Simulation summary

Ag₅Au₂ [C2/c, No. 15] was studied in r²SCAN, where its resistivity–mean free path product along the worst axis equals 11.7 ×10⁻¹⁶ Ω m². SrPt2Ge2 [P4/nmm] was studied in r²SCAN, where its N(E_F) including spin-orbit coupling equals 0.42 per eV per atom.